Calculated properties

compound  case  method  remark  result
β-carborundum  Zn substituting for Si, neutral, 2 unpaired electrons, 1e20 defects/cm³  HSE06 (partly with r2SCAN force constants) + T-matrix and Boltzmann transport  the same calculation in r2SCAN missed its lab check; leaves out scattering by the defect's spin or reorientation; may not be converged in the phonon mesh; rough, as its spin state depends on the k-points  relative reduction in κ_ph (300 K) 64 %; excess thermal resistivity at 300 K 3.3 m K/kW
gas-phase reaction Al(C2H5)2(CH3O) → AlH(C2H5)2 + HCHO  -  r2SCAN+rVV10//PBE0-D3(BJ)  the same calculation in ωB97M-V missed its lab check on main-group barriers; the saddle lies below the separated products  transition-state enthalpy relative to reactants at 298 K, one step 179.6 kJ/mol